gaseous Ru(CO)4(PMe3)⁺, doublet, cation of: tetracarbonyl(trimethylphosphine)ruthenium; ωB97X-D3(BJ); maximum C-Ru-P angle: 171 deg
gaseous Ru(CO)3(PMe3), name: tricarbonyl(trimethylphosphine)ruthenium; ωB97X-D3(BJ); maximum C-Ru-P angle: 176 deg